DFT results

AgI (space group P63/mmc); r²SCAN+rVV10; calculated density: 6.90 g/cm^3; energy of cohesion: 2.56 eV per atom [measured: AgI (iodargyrite, P63mc): density 5.69 g/cm³; AgI (phase not stated): cohesive energy 2.3 eV per atom]
TiSiTe (space group P4/nmm); rev-vdW-DF2; calculated density: 5.70 g/cm^3; energy relative to the most stable decomposition products: 3 meV per atom; DOS at the Fermi level: 0.31 per eV per atom
Cu2InCrS4 (space group Cm); r²SCAN; calculated density: 4.89 g/cm^3; energy relative to the most stable decomposition products: 59 meV per atom; energy of cohesion: 3.84 eV per atom
BaAc2O4 (space group I-42d); r²SCAN; calculated density: 8.84 g/cm^3; energy of cohesion: 6.20 eV per atom
ZnBe2N2 (space group R-3m); r²SCAN; calculated density: 4.17 g/cm^3; energy relative to the most stable decomposition products: 111 meV per atom; energy of cohesion: 4.44 eV per atom
YNiAsO (space group P4/nmm); r²SCAN; calculated density: 6.40 g/cm^3; energy relative to the most stable decomposition products: 19 meV per atom; energy of cohesion: 5.64 eV per atom; DOS at the Fermi level: 0.37 per eV per atom
MgNiO2 (space group Fd-3m); r²SCAN+U; calculated density: 5.18 g/cm^3
PtTl2Bi2 (space group P4bm); r²SCAN+rVV10; calculated density: 12.43 g/cm^3; energy relative to the most stable decomposition products: 67 meV per atom; energy of cohesion: 3.28 eV per atom; DOS at the Fermi level: 0.42 per eV per atom